crystal & system & functional & remark & log10 of the forward rate constant from the adsorbed state (s⁻¹) at 250 °C \\
\hline
amorphous HfO2 with 6.7 OH/nm² & reaction O-H* + HfCpCl3 → O-HfCl3* + CpH (HfCpCl3 = trichloro(cyclopentadienyl)hafnium) at a full inhibitor layer of (dimethylamino)trimethylsilane (bound by SiMe3(NMe2) + H* → SiC3H9* + C2H7N; 2.5 per nm²), 1.19 nm² cell, gas at 10 Pa & transition-state theory on ωB97M-V//r2SCAN+rVV10 & not checked against measurements; one patch of a glass that a learned potential made; with estimated vibrations & -4.2 \\